First-principles data

ZrVAl₂ (I4/mmm); HSE06; V/N 16.6 Å³/atom